Computed values

trigonal Pt2 S2 Se4 Ti1 (space group No. 164), (0001) biaxial strain, ε = +2% | GFN1-xTB (tight binding) (remark: doubtful: it relaxed to a cell whose proportions differ from the given one's by over 8%) | electronic density of states near the Fermi level (within about 0.2 eV) 1.190 states/eV per atom | total energy per atom referenced to zero strain 4.007 meV per atom | direction-averaged in-plane stress σip (positive for tension) 1.883 GPa